crystal; space group; system; method; remark; result
free pair of neutral chromium and zinc atoms; -; lowest-energy spin-unrestricted solution found; scalar-relativistic r2SCAN; -; "⟨S²⟩ value at R = 0.6 Å 2.02; ⟨S²⟩ value at R = 0.7 Å 2.02; ⟨S²⟩ value at R = 0.8 Å 2.02; ⟨S²⟩ value at R = 0.9 Å 2.01; ⟨S²⟩ value at R = 1 Å 2.01; ⟨S²⟩ value at R = 1.1 Å 2.16"
Ti; P63/mmc; randomly placed interstitial O atoms, 3.1 per 100 lattice sites; PBEsol; -; "shortest O–O distance 2.91 Å; shortest O–Ti distance 2.03 Å; shortest Ti–Ti distance 2.79 Å"
cleavage of the Ti-O bond in Ti(OH)3-OSi(OH)3 (a model cluster for Ti silicate) by aqueous HF; -; with 3 extra explicit water molecules and 1 M etchant, route where the new group first attaches to the metal; LC-ωPBE-D3(BJ)/SMD//B3LYP-D4; "this method missed its lab check; the metal has fewer neighbors than in many solids, so may react far more easily than its film; the metal may hold too few waters; ωB97M-V's barriers on metals are below measured ones; forms with a further bridge, which can be much lower, were left out"; "activation free energy at 25 °C (largest rise from the reactants or any earlier minimum) 33.3 kJ mol⁻¹; log₁₀(k_TST/s⁻¹) per bond (25 °C, [etchant] = 1 M) 7.0"
amorphous SiO2 with 4.1 OH/nm²; -; "MoCl5 adsorbed on a full inhibitor layer of ethanol (bound by EtOH + OH* → C2H5O* + H2O; 3.4 per nm²), less one molecule per cell,, surface cell area 1.45 nm², p = 10 Pa"; transition-state theory on r2SCAN+rVV10; "not checked against measurements; one patch of a glass that a learned potential made; the slab has a lower form; with estimated vibrations"; log10 of the fractional coverage of physisorbed or chemisorbed intact molecules in equilibrium with the gas at 400 °C, not counting reactions -5.9
aqueous Si–N bond cleavage in Si(OH)3-N(SiH3)2 (Si3N4 cluster model) by H2O with the assistance of NH3; -; associative pathway, 3 additional explicit waters, etchant concentration 1 mol/L; ωB97M-V/SMD//B3LYP-D4; "this method missed its lab check; the change with temperature is unreliable; ωB97M-V's Si-N barriers are far below those from measured etch rates"; "activation free energy at 80 °C (largest rise from the reactants or any earlier minimum) 87.1 kJ mol⁻¹; log₁₀(k_TST/s⁻¹) per bond (80 °C, [etchant] = 1 M) 0.0"
H2Se on clean Ru(0001); -; intact molecule, surface coverage 0.99 nm^-2; RPBE; "the same calculation in r2SCAN+rVV10 missed its lab check; at best metastable, as a reacted form is lower in r2SCAN+rVV10"; adsorption energy (negative if bound) -0.54 eV
gaseous CoFCl; -; name: chlorofluorocobalt; CCSD(T)//ωB97X-D3(BJ); not checked against measurements; "vertical ionization energy 11.07 eV; adiabatic ionization potential 10.74 eV"
gaseous SiCl3(acac); -; name: (acetylacetonato)trichlorosilane; ωB97M-V//ωB97X-D3(BJ); -; "C 2p character of the added electron's orbital in the geometry-optimised anion 69 %; O 2p character of the added electron's orbital in the geometry-optimised anion 18 %; H 1s character of the added electron's orbital in the geometry-optimised anion 9 %; RMS radius of the excess-electron orbital in the relaxed anion 2.0 Å"
antiperovskite Y3InC; -; r2SCAN-optimized geometry; r2SCAN+SOC; its Fermi surface is small, so slight doping could change this greatly; ⟨vF⟩ 2.74 ×10⁵ m/s
the gas-phase protolysis Ir(MeCp)(chd) + CH3OH → Ir(CH3O)(chd) + MeCpH; -; MeCpH: 1-methylcyclopentadiene, chd: 1,3-cyclohexadiene; ωB97M-V//ωB97X-D3(BJ); "this method missed its lab check on activation energies; the saddle lies below the separated products"; ΔH‡ (298 K, singlet path, vs. separated reactants) 146.6 kJ mol⁻¹
amorphous Al2O3; -; reaction Al-O + HF → Al-F + H-O of one molecule with one Al-O bond, at one 1.85 Å bond picked for a low transition state, with the attacked Al bonded to 5 O, and the leaving O to 3 Al at angles of 92° and 145° to the bond; rev-vdW-DF2 on r2SCAN+rVV10 geometries; "the same calculation in r2SCAN+rVV10 missed its lab check on reaction energies; a learned potential made the glass; the search is unsure in glasses with a metal; the attacked bond doesn't fully break"; energy of reaction from the separated gas molecule and glass, negative when energetically favored -0.38 eV
gaseous Mo(MeCp)⁺; -; triplet, cation of: (methylcyclopentadienyl)molybdenum; r2SCAN-D4//ωB97X-D3(BJ); -; quintet–triplet electronic energy gap (EQ − ET) 0.21 eV